First-principles data

rev-vdW-DF2 run on BiSbSe₂Te (#160), Ti-on-Sb substitution, with 14.3% titanium (remark: doubtful: the moment doesn't fit the electron count, so bands are partly filled on this k-mesh) finished: total magnetization of the cell = 0.745 μB, maximum local spin moment = 0.412 μB
r2SCAN run on Si4CGe3 (P3m1), (11-20) surface, 9.2 Å film finished: surface energy σ = 0.6 J m-2
LAK run on NbTi₇N₈ (#166) finished: N(E) within ~0.4 eV of EF = 0.412 states/eV per atom
HSE06 run on BiYK₂S₄ (#10) finished: calculated width of the largest electronic gap close to EF = 2.823 eV, calculated energy separation between the highest filled and lowest empty states = 2.823 eV
r²SCAN+SOC run on LaRhGa (P-62m), (10-10) surface, 12.3 Å film finished: N(E) within ~0.2 eV of EF = 0.719 states/eV per atom
HSE06 run on Ni₄Sr₄Sb₃AsN₂ (#1) finished: calculated VBM–CBM gap = 0.0 eV
r²SCAN+rVV10 run on NiPt₂Ta (#59), (100) surface, 6.6 Å thick layer finished: WF = 5.1 eV
r2SCAN run on NiCo₂Ta (#119) finished: average volume per atom = 12 Å³ per atom